DFT results

We ran scalar-relativistic r2SCAN on an isolated pair of neutral Zn and Tl atoms (lowest electronic state found, spin-unrestricted) and found that its total spin squared ⟨S²⟩ at an interatomic distance of 1.4 Å is 3.76, its total spin squared ⟨S²⟩ at an interatomic distance of 1.5 Å is 0.76, its total spin squared ⟨S²⟩ at an interatomic distance of 1.6 Å is 0.76, its total spin squared ⟨S²⟩ at an interatomic distance of 1.8 Å is 0.76, its total spin squared ⟨S²⟩ at an interatomic distance of 2 Å is 0.76 and its total spin squared ⟨S²⟩ at an interatomic distance of 2.2 Å is 0.76. When the Sc + Cr system (two neutral atoms in free space) (for the lowest-energy unrestricted determinant found) is calculated with scalar-relativistic r2SCAN, the total spin squared ⟨S²⟩ at an interatomic distance of 0.5 Å is 0.76, the total spin squared ⟨S²⟩ at an interatomic distance of 0.6 Å is 0.75, the total spin squared ⟨S²⟩ at an interatomic distance of 0.7 Å is 0.75, the total spin squared ⟨S²⟩ at an interatomic distance of 0.8 Å is 0.75, the total spin squared ⟨S²⟩ at an interatomic distance of 0.9 Å is 0.75 and the total spin squared ⟨S²⟩ at an interatomic distance of 1 Å is 0.75. When the Li + Zn system (two neutral atoms in free space) (for the lowest-energy unrestricted determinant found) is calculated with scalar-relativistic r2SCAN, the total spin squared ⟨S²⟩ at an interatomic distance of 0.07 Å is 3.75, the total spin squared ⟨S²⟩ at an interatomic distance of 0.1 Å is 3.75, the total spin squared ⟨S²⟩ at an interatomic distance of 0.125 Å is 3.75, the total spin squared ⟨S²⟩ at an interatomic distance of 0.15 Å is 3.75, the total spin squared ⟨S²⟩ at an interatomic distance of 0.2 Å is 3.75 and the total spin squared ⟨S²⟩ at an interatomic distance of 0.25 Å is 3.75. We ran scalar-relativistic r2SCAN on an isolated pair of neutral Y and Te atoms (lowest electronic state found, spin-unrestricted) and found that its total spin squared ⟨S²⟩ at an interatomic distance of 1.4 Å is 3.76, its total spin squared ⟨S²⟩ at an interatomic distance of 1.5 Å is 1.21, its total spin squared ⟨S²⟩ at an interatomic distance of 1.6 Å is 3.76, its total spin squared ⟨S²⟩ at an interatomic distance of 1.8 Å is 0.76, its total spin squared ⟨S²⟩ at an interatomic distance of 2 Å is 0.75 and its total spin squared ⟨S²⟩ at an interatomic distance of 2.2 Å is 0.75. We ran scalar-relativistic r2SCAN on the Te + Ir system (two neutral atoms in free space) (for the lowest-energy unrestricted determinant found) and found that its total spin squared ⟨S²⟩ at an interatomic distance of 1.5 Å is 0.76, its total spin squared ⟨S²⟩ at an interatomic distance of 1.6 Å is 0.76, its total spin squared ⟨S²⟩ at an interatomic distance of 1.8 Å is 0.76, its total spin squared ⟨S²⟩ at an interatomic distance of 2 Å is 3.78 and its total spin squared ⟨S²⟩ at an interatomic distance of 2.2 Å is 3.79. When the Xe + Ba system (two neutral atoms in free space) (for the lowest-energy unrestricted determinant found) is calculated with scalar-relativistic r2SCAN, the total spin squared ⟨S²⟩ at an interatomic distance of 0.8 Å is 1.78, the total spin squared ⟨S²⟩ at an interatomic distance of 0.9 Å is 6.10, the total spin squared ⟨S²⟩ at an interatomic distance of 1 Å is 2.02, the total spin squared ⟨S²⟩ at an interatomic distance of 1.1 Å is 0.00, the total spin squared ⟨S²⟩ at an interatomic distance of 1.2 Å is 0.00 and the total spin squared ⟨S²⟩ at an interatomic distance of 1.3 Å is 0.00. When the Ar + Ti system (two neutral atoms in free space) (for the lowest-energy unrestricted determinant found) is calculated with scalar-relativistic r2SCAN, the total spin squared ⟨S²⟩ at an interatomic distance of 0.5 Å is 2.02, the total spin squared ⟨S²⟩ at an interatomic distance of 0.6 Å is 2.01, the total spin squared ⟨S²⟩ at an interatomic distance of 0.7 Å is 2.00, the total spin squared ⟨S²⟩ at an interatomic distance of 0.8 Å is 6.00, the total spin squared ⟨S²⟩ at an interatomic distance of 0.9 Å is 6.01 and the total spin squared ⟨S²⟩ at an interatomic distance of 1 Å is 6.01. We ran scalar-relativistic r2SCAN on the K + Cr system (two neutral atoms in free space) (for the lowest-energy unrestricted determinant found) and found that its total spin squared ⟨S²⟩ at an interatomic distance of 0.5 Å is 0.75, its total spin squared ⟨S²⟩ at an interatomic distance of 0.6 Å is 0.75, its total spin squared ⟨S²⟩ at an interatomic distance of 0.7 Å is 0.75, its total spin squared ⟨S²⟩ at an interatomic distance of 0.8 Å is 0.75, its total spin squared ⟨S²⟩ at an interatomic distance of 0.9 Å is 0.76 and its total spin squared ⟨S²⟩ at an interatomic distance of 1 Å is 3.76. We ran scalar-relativistic r2SCAN on the Se + I system (two neutral atoms in free space) (for the lowest-energy unrestricted determinant found) and found that its total spin squared ⟨S²⟩ at an interatomic distance of 2.2 Å is 0.76 and its total spin squared ⟨S²⟩ at an interatomic distance of 2.4 Å is 0.76. We ran scalar-relativistic r2SCAN on the Cr + Se system (two neutral atoms in free space) (for the lowest-energy unrestricted determinant found) and found that its total spin squared ⟨S²⟩ at an interatomic distance of 2 Å is 6.30. When the Mg + Ba system (two neutral atoms in free space) (for the lowest-energy unrestricted determinant found) is calculated with scalar-relativistic r2SCAN, the total spin squared ⟨S²⟩ at an interatomic distance of 3 Å is 2.03, the total spin squared ⟨S²⟩ at an interatomic distance of 3.25 Å is 2.03 and the total spin squared ⟨S²⟩ at an interatomic distance of 3.5 Å is 0.65. When the Ar + Mo system (two neutral atoms in free space) (for the lowest-energy unrestricted determinant found) is calculated with scalar-relativistic r2SCAN, the total spin squared ⟨S²⟩ at an interatomic distance of 0.25 Å is 6.08, the total spin squared ⟨S²⟩ at an interatomic distance of 0.3 Å is 12, the total spin squared ⟨S²⟩ at an interatomic distance of 0.35 Å is 2.05, the total spin squared ⟨S²⟩ at an interatomic distance of 0.4 Å is 2.02, the total spin squared ⟨S²⟩ at an interatomic distance of 0.45 Å is 2.04 and the total spin squared ⟨S²⟩ at an interatomic distance of 0.5 Å is 2.01. When the La + Lu system (two neutral atoms in free space) (for the lowest-energy unrestricted determinant found) is calculated with scalar-relativistic r2SCAN, the total spin squared ⟨S²⟩ at an interatomic distance of 0.9 Å is 2.01, the total spin squared ⟨S²⟩ at an interatomic distance of 1 Å is 2.01, the total spin squared ⟨S²⟩ at an interatomic distance of 1.1 Å is 2.02, the total spin squared ⟨S²⟩ at an interatomic distance of 1.2 Å is 2.02, the total spin squared ⟨S²⟩ at an interatomic distance of 1.3 Å is 6.01 and the total spin squared ⟨S²⟩ at an interatomic distance of 1.4 Å is 6.01. We ran scalar-relativistic r2SCAN on the Fe + In system (two neutral atoms in free space) (for the lowest-energy unrestricted determinant found) and found that its total spin squared ⟨S²⟩ at an interatomic distance of 2.2 Å is 4.07 and its total spin squared ⟨S²⟩ at an interatomic distance of 2.4 Å is 4.17. We ran scalar-relativistic r2SCAN on the Sn + W system (two neutral atoms in free space) (for the lowest-energy unrestricted determinant found) and found that its total spin squared ⟨S²⟩ at an interatomic distance of 1.5 Å is 2.43, its total spin squared ⟨S²⟩ at an interatomic distance of 1.6 Å is 6.06, its total spin squared ⟨S²⟩ at an interatomic distance of 1.8 Å is 6.10, its total spin squared ⟨S²⟩ at an interatomic distance of 2 Å is 6.19, its total spin squared ⟨S²⟩ at an interatomic distance of 2.2 Å is 6.43 and its total spin squared ⟨S²⟩ at an interatomic distance of 2.4 Å is 6.30. When the Be + Sb system (two neutral atoms in free space) (for the lowest-energy unrestricted determinant found) is calculated with scalar-relativistic r2SCAN, the total spin squared ⟨S²⟩ at an interatomic distance of 0.4 Å is 0.75, the total spin squared ⟨S²⟩ at an interatomic distance of 0.45 Å is 0.75, the total spin squared ⟨S²⟩ at an interatomic distance of 0.5 Å is 0.75, the total spin squared ⟨S²⟩ at an interatomic distance of 0.6 Å is 0.76, the total spin squared ⟨S²⟩ at an interatomic distance of 0.7 Å is 0.76 and the total spin squared ⟨S²⟩ at an interatomic distance of 0.8 Å is 0.76.